Simulation summary

| formula | symmetry | case | theory | remark | lattice thermal conductivity (LTC) at T = 200 K [W m-1 K-1] | lattice thermal conductivity (LTC) at T = 400 K [W m-1 K-1] | lattice thermal conductivity (LTC) at T = 600 K [W m-1 K-1] |
|---|---|---|---|---|---|---|---|
| ZnInGaO4 | R3m | Ag on In's site, ordered model, neutral, 2 unpaired electrons, 1e20 defects/cm³, averaged over directions | PBEsol (partly with r2SCAN force constants) + T-matrix and Boltzmann transport | the same calculation in r2SCAN missed its lab check; leaves out scattering by the defect's spin or reorientation; the change in the bonds probably reaches beyond the atoms calculated; the real, disordered material conducts heat much less well | 36.9 | 15.3 | 9.73 |
| 3C-SiC | F-43m | Mg on C's site, neutral, Mg relaxed off the site, like an interstitial beside a vacancy, 1e20 defects/cm³ | PBEsol (partly with r2SCAN force constants) + T-matrix and Boltzmann transport | the same calculation in r2SCAN missed its lab check; may not be converged in the phonon mesh; from a small supercell, whose images affect the defect strongly | 201 | 119 | 88.3 |